{"compound": "SiF3-OAs(OH)2 + OH⁻ reaction in water (Si–O cleavage, cluster model of arsenic-doped oxide)", "system": "3 extra explicit H2O, [etchant] = 1 M, associative pathway", "method": "ωB97M-V/SMD//B3LYP-D4", "remark": "this method missed its lab check", "third-intermediate (adduct) electronic energy relative to the reactants at infinite separation [kJ/mol]": -126.1, "electronic energy of the 4th TS (H is transferred) minus the sum of the electronic energies of the isolated reactants [kJ/mol]": -99.6, "electronic energy of the adduct formed as the fourth intermediate, taking the reactants at infinite separation as zero [kJ/mol]": -102.7, "electronic energy of the fifth transition state relative to the separated reactants (Si-O breaks and H transfer) [kJ/mol]": -102.7, "electronic energy of the product complex relative to the isolated reactants [kJ/mol]": -155.9}
{"compound": "low-density a-InGaZnO4 model with ρ = 5.24 g·cm⁻³", "system": "O atom (bonded to 2 In and 1 Zn; 3.93 Å from the defect) at an O vacancy holding one H (charge +1; as H on metal; the missing O was bonded to 1 In, 2 Ga and 1 Zn; nearest metals Ga at 2.0 Å, Ga at 2.0 Å, Zn at 2.1 Å, In at 2.4 Å and Zn at 3.7 Å)", "method": "r2SCAN meta-GGA", "remark": "such values missed their lab check; a learned potential made the glass; the structure isn't a minimum in HSE06", "nuclear quadrupole coupling constant C_Q of ¹⁷O [MHz]": 5.64, "electric field gradient asymmetry parameter": 0.12}
{"compound": "a-Al2O3 (7.2 OH/nm²)", "system": "reaction O-H* + MoO2Cl2 → O-MoO2Cl* + HCl at a full inhibitor layer of butylamine (bound by BuNH2 + OH* → C4H10N* + H2O; 3.6 per nm²), less one molecule per cell,, lateral cell area: 1.11 nm²", "method": "r²SCAN+rVV10", "remark": "not checked against measurements; one patch of a glass that a learned potential made; the slab has a lower form", "ΔE_rxn (separated reactants → adsorbed products) [eV]": -1.16}
{"compound": "monoclinic (P21/c) Hf0.5Zr0.5O2 with Be on 3.12% of the cation sites and compensating vacancies on 1.56% of the O sites", "system": "clamped to the polar phase's (111) plane at -2% biaxial strain, in its own lowest orientation, one quasi-random Zr16Hf15BeO63 cell", "method": "r²SCAN+rVV10", "remark": "the monoclinic phase is strongly distorted", "volume/cation [Å³]": 34.33, "half the trace of the in-plane stress tensor (tensile positive) [GPa]": -1.8}
{"compound": "diamond cubic Si", "space_group": "Fd-3m", "system": "C on Si's site next to interstitial C, charge 0, spin 1, about D2d symmetry, nucleus: Si with 4 Si at 2.35 Å, 5.49 Å from the atom with the most spin, mean of 8 alike", "method": "DD-PBE0 on HSE06 geometries", "remark": "the isotropic part lacks core polarization", "Si-29 contact hyperfine constant [MHz]": -6.96, "anisotropic ²⁹Si hyperfine constant b (A∥ = a + 2b) [MHz]": -0.59}
{"compound": "clean tungsten (110) surface", "system": "bis(cyclopentadienyl)dihydridomolybdenum adsorbed on a full inhibitor layer of acetic acid (bound by AcOH → C2H3O2* + ½ H2; 7.4 per nm²), lateral cell area: 1.48 nm²", "method": "optB88-vdW//r²SCAN+rVV10", "remark": "not checked against measurements", "energy change on adsorption of the intact molecule (negative if bound) [eV]": -0.61}
{"compound": "F-transfer step from adsorbed CFO to the Ru(0001) surface, CFO* → CO* + F*", "method": "RPBE//rev-vdW-DF2", "energy barrier for the surface reaction from the adsorbed initial state [eV]": 0.39}
{"compound": "pair of neutral Be and Sb atoms in vacuum", "system": "lowest-energy electronic solution found", "method": "scalar-relativistic r²SCAN", "highest occupied molecular orbital (HOMO) energy at r = 0.125 Å [eV]": -2.15, "highest occupied molecular orbital (HOMO) energy at r = 0.15 Å [eV]": -1.21, "highest occupied molecular orbital (HOMO) energy at r = 0.2 Å [eV]": -7.31, "highest occupied molecular orbital (HOMO) energy at r = 0.25 Å [eV]": -7.21, "highest occupied molecular orbital (HOMO) energy at r = 0.3 Å [eV]": -6.74, "highest occupied molecular orbital (HOMO) energy at r = 0.35 Å [eV]": -6.11}
{"compound": "rutile TiO2 with 2 Ti replaced by P and 2 O by N in a supercell of 8 formula units", "system": "lowest-energy config. found, stress = 0, SG C2, ideal rutile axes, a ≤ b", "method": "DFT-LDA", "remark": "not checked against measurements; the rutile cell is partly reconstructed; undoped rutile TiO2 comes out much too soft; includes local shifts around the defects", "average Ti polar off-centering along a [Å]": 0.102, "average polar displacement of Ti along b [Å]": 0.102, "mean polar off-centring of titanium along the c axis [Å]": 0.000}
{"compound": "monoclinic ZrO2", "space_group": "#14", "system": "O–O defect pair (O_{i}–O_{i}), charge +1, spin 1/2, about C1 symmetry, nucleus: Zr with 8 O at 2.10 to 2.28 Å, 2.22 Å from the atom with the most spin", "method": "DD-PBE0 on HSE06 geometries", "remark": "the sign means little, as η is near 1", "⁹¹Zr nuclear quadrupole coupling constant (NQCC) [MHz]": -31.3}
{"compound": "a-InGaZnO (In:Ga:Zn = 2:2:1)", "system": "O atom (bonded to 1 In, 2 Ga and 1 Zn; 2.97 Å from the defect) at interstitial H (charge -1; as a hydroxyl; nearest metals Zn at 2.4 Å, In at 2.7 Å, In at 2.8 Å, Ga at 2.9 Å and In at 3.1 Å)", "method": "LAK on r²SCAN geometries", "remark": "such values missed their lab check; a learned potential made the glass; metals trap two of the electrons, and in HSE06 such forms are almost never as stable as charge +1", "nuclear quadrupole coupling constant C_Q of ¹⁷O [MHz]": -2.46}
{"compound": "6-atom Ti cluster on the bare GaN(10-10) surface", "method": "r²SCAN+rVV10", "remark": "this method missed its lab check; reactions weren't searched for, so a lower one may exist", "energy of the surface-bond-breaking configuration relative to the lowest-energy intact configuration [eV]": -5.23}
{"compound": "the aqueous equilibrium [Ga(H2O)6]³⁺ + H2PO2⁻ ⇌ [Ga(H2PO2)(H2O)5]²⁺ + H2O", "system": "ligand, in any protonation state: hypophosphite", "method": "PBE0-D3(BJ)/SMD//B3LYP-D4 with 12 explicit outer waters", "remark": "the same calculation in ωB97M-V/SMD missed its lab check; the method's mean absolute error on like measurements is 2.2 log units", "log K for binding at 25 °C": 4.2}
{"compound": "Pt2Al3", "space_group": "#164", "system": "interstitial Al (Al_{i}), lowest-energy non-dumbbell interstitial found, in an open site", "method": "r2SCAN meta-GGA", "relaxation volume in a 135-site supercell [Å³]": 5.6, "Bader net charge of the aluminum interstitial [e]": 1.79}
{"compound": "amorphous Ga-Zn-O with Ga:Zn = 1:1", "system": "Ga atom (bonded to 4 O at 1.84 to 1.90 Å), quenched, defect-free, sample ID 1", "method": "HSE06 on r²SCAN geometries", "remark": "such values missed their lab check; a learned potential made the glass", "NQCC C_Q for Ga-71 [MHz]": 7.5}
{"compound": "charge-compensated Ba-doped tetragonal Hf0.5Zr0.5O2 (P42/nmc) with Ba on 3.12% of cation sites and vacancies on 1.56% of O sites", "system": "polar-phase (111) in-plane lattice, ε_∥ = +1%, this phase in its lowest-energy epitaxial orientation, single quasirandom Zr16Hf15BaO63 supercell", "method": "r²SCAN+rVV10", "remark": "the tetragonal cell is distorted, and is tetragonal only on average", "ECN(O)": 3.4, "average bond distance of O to its bonded neighbors [Å]": 2.152}
{"compound": "Cl atom transfer from adsorbed RuCl4 to the Al-terminated RuAl(100) surface, leaving RuCl3*", "method": "harmonic transition-state theory on RPBE//rev-vdW-DF2", "log10 of the rate constant of the forward reaction in s⁻¹ at 200 °C": 8.2, "log10 of the rate constant of the forward reaction in s⁻¹ at 300 °C": 9.0, "log10 of the rate constant of the forward reaction in s⁻¹ at 400 °C": 9.7, "reactive sticking coefficient at 300 °C (log10)": 0.0}
{"compound": "α-quartz SiO2", "system": "Cd substitutional on Si (Cd_{Si}), total magnetic moment 0 μB for q = 0 and 1 μB for q = -1", "method": "HSE06 hybrid DFT", "remark": "it has rearranged away from the named sites", "mass-weighted displacement ΔQ between charge states 0 and -1 [amu^½ Å]": 16.26, "largest atomic displacement between the 0 and -1 charge states [Å]": 1.73}
{"compound": "a regular Ga-O bond near the interface of amorphous SiO2 on β-Ga2O3(-201)", "system": "0.0 Å into the β-Ga2O3 from interface 1, total charge 0, reaction: Ga-O + H2 → Ga-H + H-O", "method": "r²SCAN+rVV10 + transition-state theory with a kT/h prefactor", "remark": "one path at one site in one model; the bonds that change differ from those named; not checked against measurements", "log10 k_−1 (k_−1 in s⁻¹, reverse step, ZPE-corrected) at 125 °C": 1.4, "log10 k_−1 (k_−1 in s⁻¹, reverse step, ZPE-corrected) at 400 °C": 6.3}
{"compound": "Si28B24N54C8H10 model of amorphous SiBCN with 8 at.% hydrogen", "system": "reaction Si-C + H2O → Si-OH + H-C of one molecule with one Si-C bond, scission of a representative 1.81 Å bond, with 2 N and 2 C around the attacked silicon and 2 B and 2 Si around the leaving carbon, whose other bonds lie 81°, 104° and 132° from it", "method": "rev-vdW-DF2 on r²SCAN+rVV10 geometries", "remark": "not checked against measurements; the glass is a bond-switching model; this glass's gap and easiest reactions may be those of defects", "energy of the molecular precursor state relative to the gas-phase molecule plus the empty glass [eV]": -0.71}
{"compound": "gas-phase reaction In(acac)3 → In(acac)2 + acac", "system": "acac: acetylacetonato", "method": "ωB97M(2)//PBE0-D3(BJ)", "remark": "not checked against measurements", "ΔH_diss(298 K) of the bond [kJ/mol]": 378.1}
{"compound": "Si32P4O74 supercell representing PSG with Si/P = 8", "system": "reaction P-O + HCl → P-Cl + H-O of one molecule with one P-O bond, at the top of the reaction barrier for one typical bond of 1.56 Å, first shell of 4 O around the attacked P and 1 P + 1 Si around the departing O, whose bond angle is 144°", "method": "r²SCAN+rVV10", "remark": "the glass is a bond-switching model; other bonds change too; the highest of 2 saddles; a higher saddle may lie on the way", "net atomic charge on the attacked P (Bader) [e]": 3.58, "Bader charge of the leaving oxygen [e]": -1.59, "Bader charge on the Cl atom of the molecule [e]": -0.58, "atoms-in-molecules (AIM) net charge of the transferred hydrogen [e]": 0.69}
{"compound": "surface reaction P2(ads) → 2 P(ads) on Si-terminated IrSi(011) (lattice constants b < a < c)", "method": "rev-vdW-DF2", "P–P distance at the transition state (breaking bond) [Å]": 3.38, "modulus of the imaginary harmonic frequency of the transition structure on a rigid slab [cm⁻¹]": 16, "Q_ads^TS (Bader, net) [e]": -0.42, "zero-point vibrational energy correction to the forward reaction barrier [eV]": -0.02}
{"compound": "hydrogenated amorphous silicon carbonitride (SiCN:H) with 39% H (modelled as Si36N22C28H54)", "system": "one CH4 molecule, at one cell's bottleneck, centred 1.97 Å from the nearest atom of the undisturbed glass, closest contact H to H 1.70 Å", "method": "PBE0-D3(BJ) on r²SCAN+rVV10 geometries", "remark": "not checked against measurements; the glass is a bond-switching model", "permeation barrier (highest point on the lowest-barrier path through the glass, relative to the free gas) [eV]": 0.59, "diffusion barrier (highest point on the lowest-barrier path through the glass, relative to the lowest-energy site) [eV]": 0.81}